Simulation summary

K3Pm2TmTe6 (C2/m) by r2SCAN+rVV10 shifted to the HSE06 gap (remark: 4f levels left out) -> calculated onset–gap separation (E_onset − E_gap) 0.88 eV, direct absorption onset at α = 10 μm⁻¹ 2.86 eV, direct-transition absorption coefficient α(589 nm) 0.00 per μm, theoretical maximum power conversion efficiency of a 0.5 μm thick solar cell from direct absorption 5.0 %
Fe2K3NaO8 (P-3m1) by r2SCAN+U -> incompressibility 35 GPa
CrSbO5 (C2/c) by r2SCAN+U -> n(O 2p) per atom summed over filled states 4.8, oxygen 2p band centre (filled states only, valence band top at zero) -3.71 eV
Fe2Ga3La3 (C2/m) by r2SCAN -> formation energy from the elements -0.35 eV/atom
KSrPSe4 (P21/m) by r2SCAN+rVV10 -> DOS effective mass md* of the conduction band 0.85 m₀, effective DOS Nc (T = 300 K) 2e+19 per cm³, gap to the next-higher conduction band 0.33 eV, hole effective mass mp* 0.91 m₀, valence band DOS mass 3.1 m₀, NV (300 K) 1.4e+20 per cm³
Ga3NiPd2Sc3 (P-62m) by r2SCAN -> (ρλ)_max (worst transport axis) 18.0 ×10⁻¹⁶ Ω m²
Co5Mn24 (P1) by r2SCAN -> second-order elastic constant C45 -19.6 GPa, second-order elastic constant C46 -1.0 GPa, second-order elastic constant C56 2.1 GPa
Ag3Br8Na4 (C2/m) by r2SCAN+rVV10 -> plasma energy 1.73 eV, square root of the mean-square Fermi velocity 2.47 ×10⁵ m/s, ρ0λ product 46.6 ×10⁻¹⁶ Ω m², lowest plasma frequency ωp 1.47 eV, largest intraband plasma frequency 1.99 eV, ρλ product along the best axis 36.0 ×10⁻¹⁶ Ω m²